a three-N-backed Al dangling-bond trap near Si3N4 on polar-face Al0.25Ga0.75N (0.7 Å into the Al0.25Ga0.75N from interface 1, the metal face, (0001), of Al0.25Ga0.75N against Si3N4, total charge 0, reaction: Al-H → bare Al + H on a nearby anion) was studied in RPBE + transition-state theory with a kT/h prefactor (remark: one path at one site in one model; not checked against measurements), where its log10 of the zero-point-energy-corrected forward reaction frequency in Hz (s⁻¹) at 125 °C equals -11.2 and its log10 of the zero-point-energy-corrected forward reaction frequency in Hz (s⁻¹) at 400 °C equals -1.1.
a Ga dangling bond with two As and one O back-bond near the Al2O3/cation-terminated In0.5Ga0.5As(001) interface (0.5 Å into the In0.5Ga0.5As from interface 2, the lower cation-terminated (001) face of In0.5Ga0.5As against Al2O3, total charge 0, reaction: among the atoms of Ga-H + H′2, a step that breaks In-H and H-H and forms Ga-H, In-O and H-H) was studied in r2SCAN+rVV10 + transition-state theory with a kT/h prefactor (remark: one path at one site in one model; a more direct path may be much lower; the reactants have a lower arrangement; not checked against measurements), where its log10 of the zero-point-energy-corrected forward reaction frequency in Hz (s⁻¹) at 125 °C equals 9.8 and its log10 of the zero-point-energy-corrected forward reaction frequency in Hz (s⁻¹) at 400 °C equals 11.3.
an O vacancy near the HfO2/SiO2/Si0.5Ge0.5(001) interface (Si0.5Ge0.5 strained to Si) (1.1 Å into the amorphous SiO2 from interface 1, the upper (001) face of Si0.5Ge0.5 against SiO2, total charge 0, reaction: Si-Si + H2O → Si-OH + H-Si) was studied in r2SCAN+rVV10 + transition-state theory with a kT/h prefactor (remark: one path at one site in one model; may include a change elsewhere in the stack; not checked against measurements), where its log10 of the zero-point-energy-corrected forward reaction frequency in Hz (s⁻¹) at 125 °C equals 7.1, its log10 of the zero-point-energy-corrected forward reaction frequency in Hz (s⁻¹) at 400 °C equals 9.7, its log10 k_−1 (k_−1 in s⁻¹, reverse step, ZPE-corrected) at 125 °C equals -21.1 and its log10 k_−1 (k_−1 in s⁻¹, reverse step, ZPE-corrected) at 400 °C equals -6.9.
a Si dangling bond (backed by three Si) near the interface of HfSiO4 on Si(001) (0.6 Å into the Si from interface 1, the upper (001) face of Si against HfSiO4, total charge 0, reaction: Si-H + H2O → Si-OH + H2) was studied in HISS + transition-state theory with a kT/h prefactor (remark: one path at one site in one model; not checked against measurements), where its log10 of the zero-point-energy-corrected forward reaction frequency in Hz (s⁻¹) at 125 °C equals -14.8, its log10 of the zero-point-energy-corrected forward reaction frequency in Hz (s⁻¹) at 400 °C equals -3.2, its log10 k_−1 (k_−1 in s⁻¹, reverse step, ZPE-corrected) at 125 °C equals -8.1 and its log10 k_−1 (k_−1 in s⁻¹, reverse step, ZPE-corrected) at 400 °C equals 0.7.
Within RPBE + transition-state theory with a kT/h prefactor, near-interface trivalent silicon (two Si back bonds, one O back bond), Al2O3 on Si(001) (0.6 Å into the Si from interface 2, the lower (001) face of Si against Al2O3, total charge 0, reaction: Si• + HF → Si-F + H) (remark: one path at one site in one model; the released atom ends up bonded, not free; an end point may not be fully relaxed; more than one step, with one saddle converged; the path dips below its start; not checked against measurements) is found to have a log10 of the zero-point-energy-corrected forward reaction frequency in Hz (s⁻¹) at 125 °C of 3.8 and a log10 of the zero-point-energy-corrected forward reaction frequency in Hz (s⁻¹) at 400 °C of 7.7.
Within r2SCAN+rVV10 + transition-state theory with a kT/h prefactor, a Si dangling bond back-bonded to two C and one O near the SiO2/3C-SiC(001) interface (0.8 Å into the 3C-SiC from interface 1, total charge 0, reaction: Si• + H2O → Si-OH + H) (remark: one path at one site in one model; the bonds that change differ from those named; a higher saddle may be missing; more than one step, with one saddle converged; not checked against measurements) is found to have a log10 of the zero-point-energy-corrected forward reaction frequency in Hz (s⁻¹) at 125 °C of -13.5 and a log10 of the zero-point-energy-corrected forward reaction frequency in Hz (s⁻¹) at 400 °C of -2.5.
Within r2SCAN+rVV10 + transition-state theory with a kT/h prefactor, a regular Al–Sn bond near the a-Al2O3/SnO(001) interface (0.7 Å into the SnO from interface 1, total charge 0, reaction: Al-Sn + NH3 → Al-NH2 + H-Sn) (remark: one path at one site in one model; may include a change elsewhere in the stack; not checked against measurements) is found to have a log10 of the zero-point-energy-corrected forward reaction frequency in Hz (s⁻¹) at 125 °C of -20.4, a log10 of the zero-point-energy-corrected forward reaction frequency in Hz (s⁻¹) at 400 °C of -6.6, a log10 k_−1 (k_−1 in s⁻¹, reverse step, ZPE-corrected) at 125 °C of -7.1 and a log10 k_−1 (k_−1 in s⁻¹, reverse step, ZPE-corrected) at 400 °C of 1.3.
a threefold-coordinated In atom (two P neighbors, one O neighbor, one dangling bond) near the Al2O3/In-terminated InP(001) interface (0.5 Å into the InP from interface 1, the upper cation-terminated (001) face of InP against Al2O3, total charge 0, reaction: In-H → bare In + H on a nearby anion) was studied in HSE06 + transition-state theory with a kT/h prefactor (remark: one path at one site in one model; not checked against measurements), where its log10 of the zero-point-energy-corrected forward reaction frequency in Hz (s⁻¹) at 125 °C equals 1.1, its log10 of the zero-point-energy-corrected forward reaction frequency in Hz (s⁻¹) at 400 °C equals 6.2, its log10 k_−1 (k_−1 in s⁻¹, reverse step, ZPE-corrected) at 125 °C equals 8.5 and its log10 k_−1 (k_−1 in s⁻¹, reverse step, ZPE-corrected) at 400 °C equals 10.5.
Within HSE06 + transition-state theory with a kT/h prefactor, an O vacancy in the near-interface region of SiO2 on strained Si0.75Ge0.25(110) (matched to Si) (0.1 Å into the Si0.75Ge0.25 from interface 1, total charge 0, reaction: Si-Si + H2O → Si-OH + H-Si) (remark: one path at one site in one model; an end point may not be fully relaxed; not checked against measurements) is found to have a log10 of the zero-point-energy-corrected forward reaction frequency in Hz (s⁻¹) at 125 °C of -4.1, a log10 of the zero-point-energy-corrected forward reaction frequency in Hz (s⁻¹) at 400 °C of 3.1, a log10 k_−1 (k_−1 in s⁻¹, reverse step, ZPE-corrected) at 125 °C of -11.6 and a log10 k_−1 (k_−1 in s⁻¹, reverse step, ZPE-corrected) at 400 °C of -1.3.
V_O near the interface of amorphous SiO2 deposited on monolayer MoS2 (3.2 Å into the amorphous SiO2 from interface 1, total charge 0, reaction: Si-Si + H2 → Si-H + H-Si) was studied in r2SCAN+rVV10 + transition-state theory with a kT/h prefactor (remark: one path at one site in one model; may include a change elsewhere in the stack; not checked against measurements), where its log10 of the zero-point-energy-corrected forward reaction frequency in Hz (s⁻¹) at 125 °C equals -15.9, its log10 of the zero-point-energy-corrected forward reaction frequency in Hz (s⁻¹) at 400 °C equals -3.9, its log10 k_−1 (k_−1 in s⁻¹, reverse step, ZPE-corrected) at 125 °C equals -23.8 and its log10 k_−1 (k_−1 in s⁻¹, reverse step, ZPE-corrected) at 400 °C equals -8.6.
a Ge dangling bond bonded to two Si atoms and one Ge atom near the interface between SiO2 and fully relaxed Si0.5Ge0.5(001) (0.5 Å into the Si0.5Ge0.5 from interface 2, total charge +1, reaction: Ge-H + H on an anion → bare Ge + H2) was studied in r2SCAN + transition-state theory with a kT/h prefactor (remark: one path at one site in one model; the same calculation in HSE06 missed its lab check), where its log10 of the zero-point-energy-corrected forward reaction frequency in Hz (s⁻¹) at 125 °C equals 8.2, its log10 of the zero-point-energy-corrected forward reaction frequency in Hz (s⁻¹) at 400 °C equals 10.4, its log10 k_−1 (k_−1 in s⁻¹, reverse step, ZPE-corrected) at 125 °C equals 9.7 and its log10 k_−1 (k_−1 in s⁻¹, reverse step, ZPE-corrected) at 400 °C equals 11.2.
Within r2SCAN+rVV10 + transition-state theory with a kT/h prefactor, an O vacancy near the interface of SiO2 on Si(001) (0.1 Å into the Si from interface 1, total charge 0, reaction: Si-Si + HCl → Si-Cl + H-Si) (remark: one path at one site in one model; not checked against measurements) is found to have a log10 of the zero-point-energy-corrected forward reaction frequency in Hz (s⁻¹) at 125 °C of 0.3, a log10 of the zero-point-energy-corrected forward reaction frequency in Hz (s⁻¹) at 400 °C of 5.7, a log10 k_−1 (k_−1 in s⁻¹, reverse step, ZPE-corrected) at 125 °C of 4.4 and a log10 k_−1 (k_−1 in s⁻¹, reverse step, ZPE-corrected) at 400 °C of 8.1.
Within HSE06 + transition-state theory with a kT/h prefactor, Al2O3/Al0.25Ga0.75N(0001) interface with a nearby oxygen vacancy (1.7 Å into the amorphous Al2O3 from interface 2, the N face, (000-1), of Al0.25Ga0.75N against Al2O3, total charge +1, reaction: H in the O vacancy → the vacancy + H on a nearby anion) (remark: one path at one site in one model; a higher saddle may be missing; not checked against measurements) is found to have a log10 of the zero-point-energy-corrected forward reaction frequency in Hz (s⁻¹) at 125 °C of -27.8 and a log10 of the zero-point-energy-corrected forward reaction frequency in Hz (s⁻¹) at 400 °C of -11.0.
oxygen vacancy near the Si4O5N2/Si(001) interface (1.3 Å into the Si from interface 2, total charge +1, reaction: Si-H-Si → Si-Si + H on a nearby anion) was studied in r2SCAN + transition-state theory with a kT/h prefactor (remark: one path at one site in one model; not checked against measurements), where its log10 of the zero-point-energy-corrected forward reaction frequency in Hz (s⁻¹) at 125 °C equals -3.8 and its log10 of the zero-point-energy-corrected forward reaction frequency in Hz (s⁻¹) at 400 °C equals 3.3.
Within r2SCAN + transition-state theory with a kT/h prefactor, a Ga DB backed by three N atoms near the GaN(0001)/Al2SiO5 interface (0.9 Å into the GaN from interface 1, the Ga face, (0001), of GaN against Al2SiO5, total charge 0, reaction: among the atoms of Ga• + H2, a step that breaks H-H and forms Ga-H) (remark: one path at one site in one model; a more direct path may be much lower; not checked against measurements) is found to have a log10 of the zero-point-energy-corrected forward reaction frequency in Hz (s⁻¹) at 125 °C of 7.2 and a log10 of the zero-point-energy-corrected forward reaction frequency in Hz (s⁻¹) at 400 °C of 9.8.
missing O atom near the interface of amorphous ZrO2 with amorphous Al2O3 (5.2 Å into the amorphous Al2O3 from interface 1, total charge +2, reaction: H in the O vacancy + H on a nearby anion → the vacancy + H2) was studied in HISS + transition-state theory with a kT/h prefactor (remark: one path at one site in one model; not checked against measurements), where its log10 of the zero-point-energy-corrected forward reaction frequency in Hz (s⁻¹) at 125 °C equals 0.4 and its log10 of the zero-point-energy-corrected forward reaction frequency in Hz (s⁻¹) at 400 °C equals 5.7.